Computed values

Task: estimate the HISS result for O interstitial in low-density amorphous InGaZnO<sub>4</sub> (5.24 g/cm³) (at a site where it rests at charge 0 as a peroxide ion, with O bonded to In at 2.15 Å, In at 2.43 Å, and O bonded to In at 2.15 Å, In at 2.23 Å, Fermi level at the conduction band minimum, against ½O2) (remark: a learned potential made the glass; not checked against measurements, and a related check on crystals missed; one site in one model).
Answer: defect formation energy E^f[X^q] for q = 0 0.79 eV

Task: estimate the transition-state theory on rev-vdW-DF2//r²SCAN+rVV10 result for the etch step NF3(g) → F (on 1 Si) + NF2 (on 1 Si) (NF3 breaking its N-F bond) on clean Si(100) p(2×2) with asymmetric dimers (1.18 nm² cell) (remark: not checked against measurements).
Answer: log10 of the rate per empty site in s⁻¹ for gas-phase reactant at 1 Torr crossing the barrier at 25 °C 4.3, log10 of the rate per empty site in s⁻¹ for gas-phase reactant at 1 Torr crossing the barrier at 250 °C 3.2 and log10 of the rate per empty site in s⁻¹ for gas-phase reactant at 1 Torr crossing the barrier at 600 °C 2.9

Q: What does transition-state theory on rev-vdW-DF2//r²SCAN+rVV10 give for the etch step (*O)2Si(OH)2 + HCOOH(g) → (*O)Si(OCHO)(OH)2 + *OH (HCOOH breaking the Si-O back bond) on hydroxylated (0001) surface of α-quartz SiO<sub>2</sub> with 9.7 geminal Si-OH groups per nm² (1.44 nm² cell) (remark: r2SCAN+rVV10 missed its lab check on barriers)?
A: The log10 reaction rate (s⁻¹ per free site, from gas, 1 Torr, 25 °C) is -28.2, the log10 reaction rate (s⁻¹ per free site, from gas, 1 Torr, 250 °C) is -16.1, the log10 reaction rate (s⁻¹ per free site, from gas, 1 Torr, 600 °C) is -9.5, the log10(k/s⁻¹) for barrier crossing from the adsorbed state at 25 °C is -25.5, the log10(k/s⁻¹) for barrier crossing from the adsorbed state at 250 °C is -9.7 and the log10(k/s⁻¹) for barrier crossing from the adsorbed state at 600 °C is -1.3.

Task: estimate the PBEsol ΔSCF on r²SCAN+rVV10 geometries result for a surface Ru atom (bonded to H, O and 9 Ru; 1.1 Å below the adsorbate-free surface's top heavy atom) beside reacted GeH4 (split into GeH3 (on Ru) and H (on Ru)) on Ru(0001)-(2×2) with 0.25 ML of O in hcp sites (coverage 0.99 per nm²) (remark: its lab check passed, but had no case like this; other products may be lower).
Answer: BE(Ru 3d5/2) relative to the Fermi edge with single-line experimental calibration 280.03 eV and Ru 3d5/2 binding energy shift relative to the substrate peak 0.04 eV

Q: What does one-shot HSE06 on r²SCAN+rVV10 orbitals and geometries give for a freestanding HfO<sub>2</sub> membrane with (101) faces and 8 cation layers, derived from the polar oIII polymorph (Pca2_1) (polar axis c, at -3% biaxial strain, bare, faces named by its polarization as cut) (remark: not checked against measurements)?
A: The energy of the bulk counterpart under the same strain above the strain-free bulk P21/c phase is 159.9 meV per cation.